First-principles data

AgCu2Sn in Pmn21, no. 31, +0.5% equibiaxial strain in (001)
functional: DFT-PBEsol
a-axis lattice constant: 4.460 Å
b: 5.050 Å
unit-cell parameter c: 5.486 Å
density: 9.507 g/cm³
mean NN distance: 2.708 Å
min. Cu–1NN distance: 2.686 Å

hafnium germanate in C2/m, no. 12, lattice fixed to that of HfTiO4
functional: DFT (r2SCAN)
mean NN distance: 1.835 Å
Ge-site bond distance averaged over the first neighbor shell: 1.998 Å